Computed values

Within SevenNet-l3i5 (machine-learned potential), Hf2NbN3 (Immm) is found to have a formation energy of -1.53 eV per atom.

PdNiIn3 (P3m1) was studied in PBEsol, where its formation energy equals -0.34 eV per atom.

Cd2Al4Se3S5 (Cm) was studied in PBE+D3(BJ) (remark: doubtful: it includes the strain energy of another functional's geometry), where its formation energy equals -0.97 eV per atom.

Within PBEsol, HgZn2SeTe2 (Imm2) is found to have a formation energy of -0.35 eV per atom.

Within r2SCAN+rVV10, a sheet of ZrSeTe (P3m1) (1 layer) is found to have a formation energy of -1.23 eV per atom.

r-BN was studied in MS2 (remark: doubtful: it includes the strain energy of another functional's geometry), where its formation energy equals -1.31 eV per atom. Experiment gives it a formation enthalpy of -247.6 kJ/mol (r-BN (rhombohedral), 298 K, derived from measured w-BN to r-BN transformation enthalpy, transformation enthalpy calorimetry).

rhombohedral ZnIn2S4 (R3m) was studied in PBE+D3(BJ), where its formation energy equals -0.66 eV per atom.

A sheet of HfZrV2S3Se5 was studied in LDA (remark: doubtful: it includes the strain energy of another functional's geometry), where its formation energy equals -1.06 eV per atom.

Within rev-vdW-DF2, Pd2TeSe3 (P21) is found to have a formation energy of -0.25 eV per atom.

YNbO4 (P2/c) was studied in PBEsol, where its formation energy equals -3.28 eV per atom.

Within PBE+D3, β-NaFeO2-type MgSiN2 (remark: doubtful: it includes the strain energy of another functional's geometry) is found to have a formation energy of -1.40 eV per atom.

Fe2CoNi2 (Imm2) was studied in PBE, where its formation energy equals -0.02 eV per atom.

Sc2GaAl3N6 (Cm) was studied in PBE (remark: doubtful: it includes the strain energy of another functional's geometry), where its formation energy equals -1.17 eV per atom.

TiW4 (R-3m) was studied in revPBE (remark: doubtful: it includes the strain energy of another functional's geometry), where its formation energy equals -0.09 eV per atom.

WMo3Se2Te6 (Pm) was studied in PET-MAD-S 1.6 (machine-learned potential) (remark: doubtful: it includes the strain energy of another functional's geometry), where its formation energy equals -0.30 eV per atom.

Ga4TeSe3 (P2/m) was studied in r2SCAN (remark: doubtful: it includes the strain energy of another functional's geometry), where its formation energy equals -0.60 eV per atom.

Within MACE-MPA-0 (machine-learned potential), Sr2ZrTiO6 (I4/m) is found to have a formation energy of -3.33 eV per atom.

MnBi2Se2Te2 (R-3m) was studied in MACE-MPA-0+D3(BJ) (machine-learned potential), where its formation energy equals -0.31 eV per atom.

Within PET-OMat-S (machine-learned potential), TaNbVCN2 (Pm) is found to have a formation energy of -0.71 eV per atom.

Sc3Al2N5 (C2/m) was studied in PBE (remark: doubtful: it includes the strain energy of another functional's geometry), where its formation energy equals -1.61 eV per atom.

HfPtGe2 (Pmn21) was studied in PBEsol (remark: doubtful: it includes the strain energy of another functional's geometry), where its formation energy equals -0.53 eV per atom.

Within LDA, Sn2GeSiO8 (C2/m) is found to have a formation energy of -2.21 eV per atom.

h-TiAl2 was studied in PW91 (remark: doubtful: it includes the strain energy of another functional's geometry), where its formation energy equals -0.43 eV per atom.

Within LDA, a sheet of BiSbSeTe2 (C2/m) (1 layer) (remark: doubtful: it includes the strain energy of another functional's geometry) is found to have a formation energy of -0.17 eV per atom.

Hg2AsI (R3m) was studied in LDA, where its formation energy equals -0.16 eV per atom.

TlTiAsSe5 (P-1) was studied in AM05, where its formation energy equals -0.50 eV per atom.

Within r2SCAN, W2CrMoO12 (Imm2) is found to have a formation energy of -1.97 eV per atom.

CsCl-type LiAg (Pm-3m) was studied in revPBE, where its formation energy equals -0.23 eV per atom.

Within SCAN, Sb2S3 (C2/m) (remark: doubtful: it includes the strain energy of another functional's geometry) is found to have a formation energy of -0.23 eV per atom. As measured, Sb2S3 (Pnma) has a formation enthalpy of -36 kcal/mol (298 K).

Sn2Sb2Te5 (R3m) was studied in r2SCAN+rVV10, where its formation energy equals -0.18 eV per atom.

Within SevenNet-0+D3(BJ) (machine-learned potential), W2S3Se (Pmc21) is found to have a formation energy of -0.92 eV per atom.

Within vdW-DF-cx, SnGeSe4 (P2/m) is found to have a formation energy of -0.27 eV per atom.